Simulation summary

M-fergusonite terbium niobate(1 1 0) surface, TbO-terminated, with O beneath, from the bulk band edges by HSE (remark: 4f levels left out) -> conduction band minimum below the vacuum level 1.07 eV
Rb4B9S9(0 0 1) surface (#2), Rb-terminated, with S beneath, from the bulk band edges by HSE -> VBM depth below vacuum 5.17 eV
CaSn(BO3)2 (R-3), Ca vacancy by r²SCAN with HSE06 band edges -> (2-/1-) CTL above the VBM 2.13 eV, (2-/1-) CTL below the CBM 3.75 eV
Ir (Fm-3m), Ta migration by the vacancy mechanism, fcc, on Ir's site, paired with a vacancy of Ir by r²SCAN -> ΔEm for 3D migration 2.62 eV, highest transition-state energy among solute hops 2.39 eV, activation energy of diffusion 4.33 eV, vacancy formation energy E_f 1.58 eV, binding energy of the solute-vacancy pair (positive when bound) -0.13 eV
Sc6WO12 (#148) by r²SCAN -> nearest-neighbour bond length d(W–O) 1.92 Å, nearest-neighbour bond length d(Sc–O) 2.04 Å
SrSb2F12 (#2) by r²SCAN+rVV10 -> nearest-neighbour bond length d(Sb–F) 1.85 Å, nearest-neighbour bond length d(Sr–F) 2.61 Å
rhombohedral dysprosium oxyfluoride, native Dy interstitial by r²SCAN with HSE06 band edges -> no-phonon line energy for hole trapping by the defect in charge state +2 4.18 eV, structural relaxation energy after a defect of charge +2 captures a hole 0.85 eV, mean phonon energy ħω for hole capture at q = +2 59 meV, lower bound on the electron–phonon coupling strength (Huang–Rhys S) for hole capture at defect charge +2 14.4, classical barrier height Eb for nonradiative h⁺ capture at q = +2 3.28 eV, photoluminescence peak energy for radiative recombination of a valence-band hole with the defect in charge state +2 3.33 eV
Na3As (sodium arsenide) (#194), O incorporated on the As sublattice by r²SCAN with HSE06 band edges -> (0/1+) CTL above the VBM 0.73 eV, (0/1+) CTL below the CBM 0.01 eV
HfTi3O8 (#2), Al incorporated on the Hf sublattice by DD-RSH-CAM -> (1-/1+) CTL above the VBM 1.91 eV, (1-/1+) CTL below the CBM 2.96 eV
Ba2TiO4 (barium orthotitanate) (#14), F incorporated on the O sublattice, Wyckoff position 4e at (0.28, 0.01, 0.57) by r²SCAN with HSE06 band edges (remark: further charges may be stable) -> no-phonon line energy for hole trapping by the defect in charge state 0 4.57 eV, structural relaxation energy after a defect of charge 0 captures a hole 1.46 eV, mean phonon energy ħω for hole capture at q = 0 52 meV, lower bound on the electron–phonon coupling strength (Huang–Rhys S) for hole capture at defect charge 0 27.8, classical barrier height Eb for nonradiative h⁺ capture at q = 0 1.66 eV, photoluminescence peak energy for radiative recombination of a valence-band hole with the defect in charge state 0 3.11 eV
BaCaO2 (Pnma), Ca on Ba's site, in the growth that favours it most by r²SCAN with HSE06 band edges -> formation energy with the Fermi level at midgap 0.86 eV
L10 CuAu(0 0 1) surface (#123), terminated by half a layer of Au, with Cu beneath by r²SCAN -> average surface stress (fxx + fyy)/2 (positive in tension) 1.5 N/m
Ca6GaN5(10-12) surface (#193), Ca-terminated, with N, Ca and CaN beneath by r²SCAN -> average surface stress (fxx + fyy)/2 (positive in tension) 0.3 N/m
Cd3SiO5 (P4/nmm), Al on Si's site, in the growth that favours it most by r²SCAN with HSE06 band edges (remark: further charges may be stable) -> formation energy with the Fermi level at midgap 1.38 eV
CoBO3 (R-3c), F on O's site by r²SCAN with HSE06 band edges -> unpaired electron count at charge +1 0.00, unpaired electron count at charge 0 3
wurtz-stannite Ag2CdGeS4, Ag antisite on the Cd site by r²SCAN with HSE06 band edges -> (1-/0) CTL above the VBM 0.11 eV, (1-/0) CTL below the CBM 1.65 eV
Li2MgBr4 (#65), Li antisite on the Mg site by r²SCAN with HSE06 band edges (remark: further charges may be stable) -> zero-phonon energy for electron capture at a centre of charge 0 4.31 eV, relaxation energy for electron capture in charge state 0 1.43 eV, average phonon energy for electron capture in charge state 0 26 meV, HR factor S, lower limit (e⁻ capture, charge state 0) 55.4, classical barrier for nonradiative electron capture in the 0 charge state 1.44 eV, vertical emission energy for radiative electron capture by the 0 state 2.88 eV
orthorhombic cadmium diphosphide, S incorporated on the P sublattice, Wyckoff site 4a, x = 0.01, y = 0.73, z = 0.15 by r²SCAN with HSE06 band edges -> unpaired electron count at charge +1 0.00, unpaired electron count at charge 0 1, unpaired electron count at charge -1 0.00
CsOH·3H2O (P21/c), Cs vacancy by r²SCAN+rVV10 with HSE06 band edges (remark: further charges may be stable) -> unpaired electron count at charge 0 1, unpaired electron count at charge -1 0.00
NbxY1−xB2 (x = 0.5) (#191), random-alloy phase by r²SCAN -> E_form -0.73 eV per atom
Cu2InGaS4 (#82), missing Ga atom by r²SCAN with HSE06 band edges (remark: further charges may be stable) -> unpaired electron count at charge -1 2, unpaired electron count at charge -2 1, unpaired electron count at charge -3 0.00
RbDyS2 (R-3m), P on S's site by r²SCAN+rVV10 with HSE06 band edges (remark: 4f levels left out) -> (2+/3+) CTL above the VBM 0.41 eV, (2+/3+) CTL below the CBM 2.78 eV, (1+/2+) CTL above the VBM 0.62 eV, (1+/2+) CTL below the CBM 2.57 eV, (0/1+) CTL above the VBM 0.73 eV, (0/1+) CTL below the CBM 2.46 eV
Zr2SiAsTe2 (P-4m2) by r²SCAN+rVV10 -> DOS(EF) (with SOC) 0.23 per eV per atom
DyAl3Cl12 (#151), Si incorporated on the Al sublattice, 6c site (0.03, 0.44, 0.27), most favorable growth conditions for this defect by r²SCAN+rVV10 with HSE06 band edges (remark: further charges may be stable) -> ΔEf(q = +1) with the Fermi energy at the VBM -2.18 eV, ΔEf(q = 0) with the Fermi energy at the VBM 1.71 eV, ΔEf(q = -1) with the Fermi energy at the VBM 5.58 eV